First-principles data

Within r2SCAN, the bcc Mo(110) / bcc W(110) junction (the lowest in energy of 3 small samples, listed from the bottom up, strained by up to 0.3%, close-packed rows parallel, with about 25% of the atoms exchanged at random between the two interfacial planes) (remark: the mixing is imposed, and needn't be stable) is found to have a shortest Mo–W distance across the interface between the lower Mo and upper W slabs of 2.73 Å.